Calculations on a vacancy of Al next to a vacancy of O in theta-Al2O3 (space group C2/m) (charge +1, spin 1, on the Al site with 4 O at a mean 1.77 Å and the O site with 3 Al at a mean 1.83 Å, about C1 symmetry, nucleus: Al with 4 O at 1.76 to 1.79 Å, 6.04 Å from the atom with the most spin) with HSE06 (remark: the isotropic part lacks core polarization) yield a principal ²⁷Al hyperfine value (smallest in size) of -6.98 MHz, a principal ²⁷Al hyperfine value (middle in size) of -8.02 MHz and a principal ²⁷Al hyperfine value (largest in size) of -8.48 MHz.